Computed values

1. tetragonal P4mm PbTiO3 (001) grown on a SrO-terminated SrRuO3(001) bottom electrode and capped with an Ir(001) top electrode, in short circuit, 17 cation planes thick, ending in TiO2, cubic perovskite SrRuO3 and fcc Ir strained to fit the film, abrupt single-domain model, polarized away from the top interface, reached by spontaneous reversal from the opposite polarity: r2SCAN+rVV10 (remark: the same calculation in HSE06 missed its lab check; carriers spilled into the film in r2SCAN+rVV10, so barriers and fields reflect a pinned band edge, not the interface) electron Schottky barrier height with polarization pointing away from the interface 0.52 eV, electron Schottky barrier height with polarization pointing toward the interface -0.30 eV, Φp (P pointing away from the interface) 1.47 eV, p-type Schottky barrier with polarisation pointing towards the interface 2.29 eV
2. a shorted capacitor of tetragonal (P4mm) PbZr0.5Ti0.5O3 (001) between TiC(001) electrodes, 17 cation planes thick, ending in PbO, ordered alloy, rock-salt TiC strained to fit the film, abrupt single-domain model: LDA on r2SCAN+rVV10 geometries (remark: the same calculation in HSE06 missed its lab check; the electrode is strained by up to 7.7%; a band edge is near the Fermi level in r2SCAN+rVV10, so carriers may spill into the film) electron Schottky barrier height with polarization pointing away from the interface 1.24 eV, electron Schottky barrier height with polarization pointing toward the interface -0.05 eV, Φp (P pointing away from the interface) 1.12 eV, p-type Schottky barrier with polarisation pointing towards the interface 2.41 eV